Sn3TlSr4 (Pmm2) | r2SCAN | absorption of a small sphere in water (400 to 700 nm) 14 μm²/μm³ | absorption of a small sphere in water (700 to 1350 nm) 5.4 μm²/μm³
LaIn2Bi3 (Cmmm) | r²SCAN+rVV10 | absorption of a small sphere in water (400 to 700 nm) 12 μm²/μm³ | absorption of a small sphere in water (700 to 1350 nm) 2.7 μm²/μm³
ZnPtNiTa (F-43m) | r2SCAN | absorption of a small sphere in water (400 to 700 nm) 12 μm²/μm³ | absorption of a small sphere in water (700 to 1350 nm) 6.9 μm²/μm³
In12RhLa4 (Im-3m) | r2SCAN | absorption of a small sphere in water (400 to 700 nm) 16 μm²/μm³ | absorption of a small sphere in water (700 to 1350 nm) 4.1 μm²/μm³
Ga12PdSc4 (Im-3m) | r2SCAN | absorption of a small sphere in water (400 to 700 nm) 12 μm²/μm³ | absorption of a small sphere in water (700 to 1350 nm) 3.6 μm²/μm³
RhFe6V (P4/mmm) | r2SCAN | absorption of a small sphere in water (400 to 700 nm) 11 μm²/μm³ | absorption of a small sphere in water (700 to 1350 nm) 4.4 μm²/μm³
PdErAs (Pnma) | r2SCAN | absorption of a small sphere in water (400 to 700 nm) 10 μm²/μm³ | absorption of a small sphere in water (700 to 1350 nm) 2.6 μm²/μm³
NiHf4C2 (Cmcm) | r2SCAN | absorption of a small sphere in water (400 to 700 nm) 18 μm²/μm³ | absorption of a small sphere in water (700 to 1350 nm) 6.0 μm²/μm³